| Crystal | Space group | Case | Method | Result |
|---|---|---|---|---|
| Tl2MnCl2Br4 | I4/mmm | neutral Br vacancy, 36-atom cell | PBEsol+DMFT | largest persistent d-electron local moment in the paramagnet 4.108 μ_B; largest instantaneous d-electron local moment 4.205 μ_B |
| La2Ir2ZnPd | C2/m | - | PBEsol+DMFT | largest persistent d-electron local moment in the paramagnet 0.003 μ_B; largest instantaneous d-electron local moment 0.742 μ_B; quasiparticle mass enhancement factor m*/mb 1.003 |
| MnCdNa2Cl6 | R3, rhombohedral | neutral sodium-site vacancy (site 1 of 2), 30-atom cell | PBEsol+DMFT | largest persistent d-electron local moment in the paramagnet 4.864 μ_B; largest instantaneous d-electron local moment 4.878 μ_B |
| Al5Ti | C2/m, monoclinic | (010) surface plane, 12.8 Å film | PBEsol+DMFT | largest persistent d-electron local moment in the paramagnet 0.260 μ_B; largest instantaneous d-electron local moment 1.685 μ_B; quasiparticle mass enhancement factor m*/mb 1.145 |